Calculated properties

| formula | symmetry | theory | configurational energy (Pmmm ordering taken as zero) [meV atom⁻¹] |
|---|---|---|---|
| Pb₄SSeTe₂ | Fmmm | PBEsol | -33.35 |
| VPdPt | Pmmn | RPA@r2SCAN | 0.989 |